Si: silicon with 1 C and 1 P added, and 3 Si removed, in charge state +1, structure 537e80 by PBEsol → energy from the start -0.43 eV